Crystal; Symmetry; Functional; Remark; Energy of mixing ΔE_mix (reference states: FeSi and FeTi, both in space group Pm-3m) [meV atom⁻¹]
Fe3TiSi2; P-3m1; rSCAN; doubtful: it includes the strain energy of another functional's geometry; -199.8